Calculated properties

## wurtzite GaN (space group P63mc), Au on Ga's site, charge +1, spin 3/2, about C3v symmetry, nucleus: Ga with 4 N at 1.93 to 1.96 Å, 3.25 Å from the atom with the most spin, mean of 3 alike
DD-PBE0 on HSE06 geometries results
remark: the isotropic part lacks core polarization
Fermi contact term for ⁶⁹Ga: -15.7 MHz
b(⁶⁹Ga) (axial hf term, A∥ = a + 2b): 0.92 MHz

## monoclinic Ga₂O₃, Ti–Zn complex (TiGa–ZnGa), charge +1, spin 1/2, on the Ga site with 4 O at a mean 1.84 Å and the Ga site with 6 O at a mean 2.00 Å, about C1 symmetry, nucleus: Ga with 4 O at 1.81 to 1.91 Å, 1.91 Å from the atom with the most spin
r2SCAN on HSE06 geometries results
remark: the isotropic part lacks core polarization; in a test radical the isotropic part was over 25% off the all-electron value
Fermi contact term for ⁶⁹Ga: -64.6 MHz
b(⁶⁹Ga) (axial hf term, A∥ = a + 2b): -1.27 MHz